According to r²SCAN, the Σ3 (112)[1-10] symmetric tilt grain boundary in fcc Ir has a closest Ir-Ir approach of 2.62 angstrom.